DFT results

Calculations on cubic GaMnRh2 (#225) (-0.75% [001] uniaxial strain) with r2SCAN+rVV10 yield a volume of 13.5 Å³/atom.